α-cristobalite SiO2(101) slab bearing 4.9 single silanols (≡Si-OH) per square nanometer of surface, band of the antisymmetric deformation of CH3 bonded to C (12 modes per cell) at the reacting site after the step O-H* + Mo(NtBu)2(NMe2)2 → O-Mo(NtBu)2(NMe2)* + HNMe2, supercell cross-section 1.6 nm² by GGA-PBEsol (remark: not checked against measurements; the product may have lower forms) -> infrared intensity I⊥ (per cell, field perpendicular to the surface plane) 16 km/mol
Si(001)-2×1 surface without adsorbates, band of the wag of PH2 bonded to Si (one mode per cell) at the reacting site after the step PH3(g) → PH2* + H* (at the two atoms of one dimer (bare Si and bare C)), supercell cross-section 2.4 nm² by rev-vdW-DF2 (remark: not checked against measurements; the product may have lower forms) -> infrared intensity I⊥ (per cell, field perpendicular to the surface plane) 0.1 km/mol
otherwise H-covered Ge(110), band of the bend of GeH bonded to three Ge (the lower in wavenumber of 2 such; one mode per cell) at the reacting site after the step GeH3* → GeH* + H2(g) (at two bonded surface atoms (Ge-GeH3 and Ge-H)), 1.4 nm² cell by rev-vdW-DF2 (remark: not checked against measurements; the product may have lower forms) -> infrared intensity I⊥ (per cell, field perpendicular to the surface plane) 0.8 km/mol
Si3N4(0001) (β phase, clean surface), band of the C-H stretch of CH3 bonded to C (the 3rd highest in wavenumber of 3 such; one mode per cell) at the reacting site after the step Hf(NEtMe)4 → Hf(NEtMe)3* + NEtMe*, supercell cross-section 1.5 nm² by r2SCAN+rVV10 (remark: not checked against measurements; the product may have lower forms) -> infrared intensity I⊥ (per cell, field perpendicular to the surface plane) 15 km/mol